Ti3Al2Si4 (Amm2) by r²SCAN -> bulk modulus 130 GPa
BaLaPdAu (Pmmn) by r²SCAN+rVV10 -> bulk modulus 46 GPa
BaMgGa (P4/nmm) by r²SCAN -> bulk modulus 27 GPa
Cs2ZnTe2 (Ibam) by r²SCAN+rVV10 -> bulk modulus 18 GPa
Y2Ge3O9 (P63/m, no. 176) by r²SCAN -> bulk modulus 78 GPa
GaAs (gallium arsenide) (P31m, no. 157) by r²SCAN+rVV10 -> bulk modulus 67 GPa [measured: GaAs (cubic, F-43m): bulk modulus 75 GPa]
Al4Nb3O14 (P-1, no. 2) by r²SCAN -> bulk modulus 215 GPa
SrCaBN2Cl (Pnma) by r²SCAN -> bulk modulus 57 GPa
V2SiO4 (Pnma, no. 62) by r²SCAN+U -> bulk modulus 143 GPa
TiTa3Si2 (F222, no. 22) by r²SCAN -> bulk modulus 208 GPa
Hf5Ga2B8 (P-6m2, no. 187) by r²SCAN -> bulk modulus 193 GPa
OsPd11Au4Sn16 (C2/m, no. 12) by r²SCAN -> bulk modulus 114 GPa
Ta6Ru6SiTe23 (Cm, no. 8) by r²SCAN -> bulk modulus 26 GPa
Ba2W3S8 (P321, no. 150) by r²SCAN+rVV10 -> bulk modulus 45 GPa
Y3Sc3MoSb2 (P-62m, no. 189) by r²SCAN -> bulk modulus 72 GPa
PdPtIn2 (P-3m1, no. 164) by r²SCAN -> bulk modulus 113 GPa